First-principles data

zinc-blende GaP (F-43m), Te on P's site next to Zn on Ga's site, charge 0
functional: r²SCAN
remark: such values missed their lab check, which had only other elements; one k-point can split like atoms by about 0.3 eV
P 2p core-electron binding energy shift ΔCEBE referenced to defect-free bulk (initial-state model, mean of 3 atoms at a distance of 2.9 Å from the defect centre): -0.34 eV
Ga 2p core-electron binding energy shift ΔCEBE referenced to defect-free bulk (initial-state model, mean of 3 atoms at a distance of 3.3 Å from the defect centre): 0.22 eV
Ga 2p core-electron binding energy shift ΔCEBE referenced to defect-free bulk (initial-state model, mean of 5 atoms at a distance of 4.0 Å from the defect centre): -0.05 eV
Ga 2p core-electron binding energy shift ΔCEBE referenced to defect-free bulk (initial-state model, mean of 3 atoms at a distance of 4.7 Å from the defect centre): -0.14 eV

zincblende InP, (V_P + N_P) complex, q = +1
functional: r²SCAN
remark: such values missed their lab check, which had only other elements; one k-point can split like atoms by about 0.3 eV
initial-state P 2p core-level binding energy shift relative to the pristine crystal for an atom 6.2 Å from the defect center: 0.18 eV